DFT results

Within HSE, the (Nb_Hf + Vac_O) complex in baddeleyite-type hafnium oxide is found to have a binding energy (Nb_Hf^- + Vac_O^2- ⇌ (Nb_Hf-Vac_O)^3-, > 0 is attractive) of 0.60 eV.

Within HSE, F_Te in rhombohedral bismuth telluride (3a (0, 0, 0)) (remark: further charges may be stable) is found to have a trap level E_t − E_v (+/−) of 0.76 eV and a trap depth E_c − E_t (+/−) of 0.10 eV.

P vacancy in Be2Si2As3P (space group C2) was studied in DD-RSH-CAM, where its trap level E_t − E_v (+/0) equals 0.96 eV, its trap depth E_c − E_t (+/0) equals 0.69 eV, its trap level E_t − E_v (0/−) equals 1.50 eV and its trap depth E_c − E_t (0/−) equals 0.15 eV.

the (0001) Al7Au3Nd surface (space group R-3c, #167) (terminated by 3 Al over Nd) was studied in r²SCAN, where its work function φ equals 3.67 eV.

Within r2SCAN+rVV10, a random alloy of ZrSe1.125S1.875 (space group P21/m) is found to have a ΔH_f of -1.36 eV atom⁻¹.

The (Ga_Zn + Si_Ga) complex in IGZO (space group P2/m, #10) (compositionally ordered alloy) was studied in HSE, where its binding energy (E_F at the VBM, > 0 is attractive) equals -0.26 eV, its binding energy (E_F at midgap, > 0 is attractive) equals -0.26 eV, its binding energy (E_F at the CBM, > 0 is attractive) equals -0.26 eV and its binding energy (neutral defects, > 0 is attractive) equals -0.26 eV.

Within HSE, the (Vac_O + Vac_Si) complex in quartz (silica) (space group P3221, #154) (remark: a lower state of v_O–v_Si(+2) may be missing; v_O–v_Si(+2) may not be converged) is found to have a metastable trap level E_t − E_v (2+/+) of 2.35 eV and a metastable trap depth E_c − E_t (2+/+) of 5.44 eV.

the (010) HgCu2SiTe3Se surface (space group Cm, #8) (terminated by CuTe over HgSiTeSe, from the bulk band edges) was studied in HSE, where its ionization potential (IP) equals 5.48 eV.

Within HSE, the (11-1) Ga2Ag2Te3Se surface (space group C2, #5) (terminated by GaTe over AgTe, from the bulk band edges) is found to have an E_vac − E_CBM of 4.27 eV.

the (111) AgCu4Sm surface (space group F-43m, #216) (terminated by Ag over Cu and, on the other side, terminated by 3 Cu over Sm) was studied in r²SCAN, where its average surface energy equals 1.47 J m-2 and its average isotropic surface stress (positive = tensile) equals 0.7 N/m.

Within r²SCAN, the (001) surface of TaPt2 (space group Cmcm) (ending in TaPt2 over TaPt2) is found to have a work function φ of 4.96 eV.

Fe_Hf in Hf4CaSr3O12 (space group Pm, #6) (crystallographic site 2c, frac. coords. [0.49, 0.25, 0.97]) was studied in r2SCAN with HSE06 band edges, where its PL FWHM (300 K, electron capture, initial charge 0) equals 0.75 eV.

Within r²SCAN, the (001) surface of Ti2NbSi6 (space group C222) (ending in TiSi2 over NbSi2) is found to have an isotropic part of the surface stress tensor (positive for tension) of 3.6 N/m.

the (001) orthorhombic palladium diselenide surface (terminated by Se over Pd) was studied in r2SCAN+rVV10, where its surface energy γ equals 0.23 J m-2.

Within r²SCAN, Cd2Si2AsP3 (space group C2, #5) is found to have a ΔH_f of -0.27 eV atom⁻¹.

Si hopping between interstitial positions in aluminum arsenide (q=0) was studied in CCSD(T) embedded in RPA+ (remark: At the highest saddle the closed shell isn't the lowest electronic state; If the spin changes on the way, to 2 unpaired electrons, the barrier in r2SCAN could be as low as 0.52 eV), where its migration barrier in all three dimensions equals 0.65 eV.

Within r2SCAN with HSE06 band edges, S_Cl in BaSbO2Cl (space group Cmcm, #63) (in the growth regime where the defect forms most readily) is found to have a formation energy (charge +1, Fermi level at VBM) of -0.07 eV, a formation energy (charge 0, Fermi level at VBM) of 0.92 eV and a formation energy (charge -1, Fermi level at VBM) of 2.17 eV.

Within r2SCAN+rVV10, the (010) Zn(NO3)2·2H2O surface (space group P21/c, #14) (terminated by O over O, N, H, half a plane of O, H and Zn) is found to have a surface energy γ of 0.35 J m-2.

Within r²SCAN, the (0001) Ru3Ta surface (space group P-6m2, #187) (terminated by Ru over Ta) is found to have a work function φ of 4.54 eV.

Within r2SCAN with HSE06 band edges, Si_Al in AlGa3N4 (space group Pm, #6) is found to have a trap level E_t − E_v (+/0) of 3.68 eV and a trap depth E_c − E_t (+/0) of 0.04 eV.

Within r2SCAN+U, the (20-1) V2Ti3O9 surface (space group C2/c, #15) (terminated by O over TiO, O and V2O, from the bulk band edges) is found to have an E_vac − E_CBM of 4.71 eV.

Within r²SCAN, the (010) MnDyB4 surface (space group Pbam, #55) (terminated by 2 B over Dy) is found to have a work function φ of 4.33 eV.

The (La_Zr + F_i) complex in baddeleyite (zirconia) was studied in HSE (remark: the host may rearrange around La_Zr–F_i(0)), where its metastable trap level E_t − E_v (0/−) equals 2.44 eV and its metastable trap depth E_c − E_t (0/−) equals 2.77 eV.

C_N in α-silicon nitride (2a (0, 0, 0.29)) was studied in HSE, where its trap level E_t − E_v (+/0) equals 1.46 eV, its trap depth E_c − E_t (+/0) equals 4.68 eV, its trap level E_t − E_v (0/−) equals 2.56 eV and its trap depth E_c − E_t (0/−) equals 3.57 eV.

the (010) columbite-type nickel niobate surface (terminated by 6 O over Ni) was studied in r2SCAN+U, where its surface energy γ equals 1.09 J m-2.

Within r2SCAN+rVV10, the (0001) Ca5As3 surface (space group P63/mcm, #193) (terminated by 2 Ca over Ca3As3) is found to have a work function φ of 2.95 eV.

Within HSE, S on N's site in c-Zr3N4 (space group I-43d) is found to have a trap level E_t − E_v (+/0) of 1.56 eV and a trap depth E_c − E_t (+/0) of 0.00 eV.

Within r²SCAN, the (11-20) Mo3V3Sb2 surface (space group R32, #155) (terminated by 2 Sb over 2 Mo) is found to have a work function φ of 4.56 eV.

Within r²SCAN, the (101) surface of Zn2SnSiAs4 (space group I-42m) (ending in As over Zn, from the bulk band edges) is found to have an E_vac − E_CBM of 4.56 eV.

Within r2SCAN with HSE06 band edges, N_i in antiperovskite BiMg3N (in the growth regime where the defect forms most readily) is found to have a midgap formation energy of 2.57 eV.

The (201) surface of SeO2 (space group P42/mbc) (ending in O over Se, from the bulk band edges) was studied in HSE, where its E_vac − E_CBM equals 3.31 eV.

Within HSE, the (201) melilite-type ZnBa2Ge2OS6 surface (terminated by S over S, S and Ge, from the bulk band edges) is found to have an E_vac − E_CBM of 3.56 eV.